According to PBEsol ΔSCF on r2SCAN+rVV10 geometries, a C atom (in C2H4O; bonded to H, O and C, and to C of the surface) of reacted MeCHO (turned into C3H7O (with CH3 from the slab, on Si)) on α-cristobalite SiO2(101) with 2.4 OSiMe3 and 2.4 OH per nm² (coverage 0.61 per nm²) (remark: not checked against measurements; one of several forms of this termination; other products may be lower) has a core-level C 1s binding-energy shift (relative to C bonded to H, O and C in gaseous MeCHO) of -2.39 eV.